[GGA-PBEsol] ZnMgO2 (space group Ima2): mean atomic volume = 11.9 Å^3/atom
[mBJ] Zn2SiO4 (space group I-42d), -0.75% biaxial strain in the (001) plane: electron band mass = 0.43 m0